Computed values

Within hybrid DFT (HSE06), Ta4GaTe2Se2S4 (space group Imm2) (remark: doubtful: the cell and its end members may not have kept one structure) is found to have an energy of mixing from Ta4GaTe4S4 and Ta4GaSe4S4 in the F-43m structure of -0.700 meV/atom.